Simulation summary

We ran r²SCAN+rVV10 on a Si dangling bond (backed by three C) near the interface of nitrided SiO2 on the polar faces of 4H-SiC (0.7 Å into the 4H-SiC from interface 1, the Si face, (0001), of 4H-SiC against nitrided SiO2, total charge 0, reaction: Si• + HCl → Si-Cl + H) (remark: one path at one site in one model; not checked against measurements) and found that its forward barrier is 0.14 eV, its reverse barrier is 0.61 eV and its reaction energy (final less initial state) is -0.47 eV.